Simulation summary

Formula & Space group & System & Functional & Remark & Result \\
\hline
GaF3(01-12) (5-fold-coordinated site) & - & ligand transfer F* + NbCl5 → Cl* + NbFCl4, which hands Cl to a top Ga atom (originally bonded to 5 F), 2.01 nm² supercell & ωB97M-V//r2SCAN+rVV10 & r2SCAN+rVV10 missed its lab check on barriers; a lower path may exist; no saddle was found; the ligand ends on another atom & activation barrier (from the adsorbed state) 1.26 eV \\
Mn substituting for Ti at the coincidence interface of C54 TiSi2(001) with two sheets of graphene & - & substituting for Ti 1.6 Å from the interface plane, one solute atom per 0.59 nm², matched at 1:4 surface cells, rotated by 0.1°, graphene strained by -2.8% and -3.4%, with a the shortest axis and c the longest & r2SCAN+rVV10 & not checked against measurements; an idealized interface, with no sites tried inside the graphene & segregation energy from a substitutional site in bulk TiSi2 (negative if bound) -0.62 eV \\
O solute at the Σ9 (114)[1-10] STGB in fcc Rh & - & at interstitial sites, 0.82 atoms nm⁻² of solute & PBEsol + Landauer transport & the same calculation in r2SCAN missed its lab check on pure metals' clean boundaries; may not be converged & specific resistance added to the clean boundary's 0.057 fΩ m²; specific resistance 0.476 fΩ m²; mean electron reflection probability 52.8 %; Landauer conductance per area 1.111 ×10¹⁵ S/m² \\
Mo (bcc) sigma-5 (210)[001] symmetric tilt boundary containing V & - & 1 solute atom per 0.89 nm² & r2SCAN meta-GGA & not checked against measurements; the fracture surfaces are metastable & free-surface segregation energy from a substitutional site in bulk Mo (negative if bound) (solute left where the cleavage finds it) -0.02 eV \\
F_Se point defect in unsupported puckered 2D SnSe & - & - & r2SCAN+rVV10 & such values missed their lab check & transition level above valence band (+1/-1) 0.94 eV; transition level below conduction band (+1/-1) 0.45 eV; transition level relative to the vacuum level (+1/-1) -3.71 eV \\
alpha-quartz germanium(IV) oxide & P3_121 & vacancy-fluorine pair (V(Ge)–F(O)), q = -3 & r2SCAN meta-GGA & - & Bader charge of O (mean over 2 atoms 2.6 Å from the defect's centre) -1.23 e; Bader charge of O (one atom 3.0 Å from the defect's centre) -1.23 e; Bader charge of Ge (one atom 3.3 Å from the defect's centre) 2.43 e; Bader charge of Ge (one atom 3.4 Å from the defect's centre, the lower in value of 2 sorts there) 2.43 e; Bader charge of Ge (one atom 3.4 Å from the defect's centre, the higher in value of 2 sorts there) 2.56 e; Bader charge of O (one atom 3.7 Å from the defect's centre) -1.25 e \\
4H-SiC(0001), with one OH on each top Si atom & - & ordered monolayer of the silanetriol C11H24O3Si (O-H* + R-Si(OH)3 → O-Si(OH)2R* + H2O, R = undec-10-enyl), 4.88 molecules per nm², 2 per cell & rev-vdW-DF2 & on the hexagonally stacked one of this polytype's two terraces; the silanes aren't cross-linked & number of gauche bonds in the tails 0 per cell; mean number of bonds to the surface 1 per molecule; mean bond length from the molecule's Si to the surface's O 1.65 Å \\
interstitial O near the interface of SiO2 on the polar faces of 4H-SiC & - & 3.1 Å into the amorphous SiO2 from interface 1, the Si face, (0001), of 4H-SiC against SiO2, bonded to 1 O + 1 Si at charge 0, bonded to 2 Si at charge -2, Fermi level at the VBM of 4H-SiC, against O2 molecules & r2SCAN meta-GGA & one site in one model; not checked against measurements & formation energy (charge 0) 1.84 eV; formation energy (charge -2) 3.55 eV \\